Simulation summary

We ran r²SCAN on Ru2PSb (#31) and found that its DOS near EF (about ±0.4 eV) is 0.520 states/eV per atom.
When the (001) surface of rock-salt MgS (Fm-3m) (7.8 Å film) is calculated with HSE06@PBE, the calculated minimum direct band gap is 4.267 eV.
When the Ta-W compound TaW (#65) is calculated with MACE-MPA-0 (machine-learned potential), the volume per atom is 17 Å³ per atom.
When the Gd-Th-Fe compound GdTh2Fe9 (#160) is calculated with PET-OMat-S (machine-learned potential), the E_f is 0.0 eV per atom.
When Ga2Sc3AlB2N8 (C2) is calculated with GGA-PBE, the me* is 3.01 m_0.
We ran optB86b-vdW on a (11-20) film of niobium boride (NbB2) (thickness ≈ 9 Å, Ta substituted for the outermost Nb) and found that its workfunction is 5.0 eV.
We ran SevenNet-0 (machine-learned potential) on magnesium zinc oxide (MgZn2O3) (#44) and found that its E_f is -1.9 eV per atom.
When the (110) surface of Fe2CoPd (P4/mmm) (7.8 Å film) is calculated with GGA-PBE, the avg. NN distance rNN is 2.460 Å, the film thickness (nucleus to nucleus) is 5.904 Å and the minimum nearest-neighbour distance is 2.378 Å.
When a tungsten-for-niobium substitution (WNb) in lithium tantalum niobium oxide (Li2TaNbO6) (#146) (1-in-4 replacement) is calculated with GGA-PBEsol (remark: doubtful: it includes the strain energy of another functional's geometry), the ΔE_sub is 2.7 eV.
When Se substituting for S (next to 4 W and 2 Zr) in ZrWS2 (Pmm2) (6.25% Se) is calculated with GGA-PBE, the a-axis lattice constant is 3.312 Å, the unit-cell edge length b is 3.394 Å, the unit-cell edge length c is 5.785 Å, the mean dopant-site bond length (CN = 6) is 2.680 Å and the volume change per atom is 1.234 %.
We ran GGA-PBE on Hf3CN2 (10-10) (#164) (5.5 Å slab) and found that its workfunction is 3.9 eV.
When Hf3S4Se2 (#12) is calculated with PET-MAD-S 1.6+D3(BJ) (machine-learned potential) (remark: without LO-TO splitting), the ω_max(Γ) is 316 cm-1.
When PbGeSi8 (#8) is calculated with GGA-PBE (remark: doubtful), the DOS near EF (about ±0.4 eV) is 0.113 states/eV per atom.
When a neutral Zr vacancy in tetragonal ZrOS (P4/nmm) (24-atom cell, from the pure elements) is calculated with MACE-MPA-0+D3(BJ) (machine-learned potential), the formation energy E_f is 7.3 eV.
We ran LAK on Pb substituting for Al in AlBN2 (P-4m2) (1 in 8) (remark: doubtful: it includes the strain energy of another functional's geometry) and found that its ΔE_sub is 9.6 eV.
We ran GGA-PBE on alpha-quartz GeO2 (0001) (7.6 Å slab) and found that its electron affinity χ is 5.8 eV.
We ran LAK on an antimony-for-germanium substitution (SbGe) in CdGeO3 (#167) (1-in-8 replacement) and found that its calculated largest Eg near the Fermi energy is 1.698 eV and its calculated gap between the highest occupied and lowest unoccupied levels is 0.000 eV.
We ran AM05 on a neutral native lead interstitial (Pb(i)) in lead hafnium titanium oxide (Pb2HfTiO6) (#25) (30-atom supercell, elemental reference states) (remark: doubtful: it includes the strain energy of another functional's geometry) and found that its formation energy E_f is 6.7 eV.
We ran GGA-PBEsol on Hf2CH (#166) and found that its DOS near EF (about ±0.4 eV) is 0.456 states/eV per atom.
We ran RPBE on a germanium-for-arsenic substitution (GeAs) in gallium arsenide (GaAs) (#119) (6.25% Ge-doped, under +1% (001) epitaxial strain) and found that its calculated gap between the highest occupied and lowest unoccupied levels is 0.000 eV.
When the Mg-Al compound MgAl7 (#187) is calculated with MEAM (force field), the volume per atom is 17 Å³ per atom.
When Zn10S6TeSe3 (P1) is calculated with Stillinger-Weber (force field), the volume per atom is 22 Å³ per atom.
We ran GGA-PBEsol on the (110) surface of half-Heusler ScPdSb (F-43m) (4.4 Å film) and found that its surface energy γ is 1.3 J/m2.
When a sheet of 1T-HfS2 (layer count 2) is calculated with DFT-LDA, the IP is 6.5 eV.